DFT-HSE06 gives the (11-20) Al₆CuPt₃ surface (space group P3m1) (slab thickness = 6.3 Å) (remark: doubtful) an electronic density of states near the Fermi level (within about 0.2 eV) of 0.333 states/eV per atom.